Computed values

At the DFT-r2SCAN level, AlZr3N2 (space group P63/mmc) shows a total magnetic moment per atom of 0.00 Bohr magnetons per atom.
According to DFT-r2SCAN, WSc₂O₆ (space group P2₁/c) has a total magnetic moment per atom of 0.00 Bohr magnetons per atom.